Q: What does GFN1-xTB (tight binding) give for GeSi2 (P-3m1) (-2.4% uniaxial strain along [1-100])?
A: The calculated VBM–CBM gap is 0.21 eV.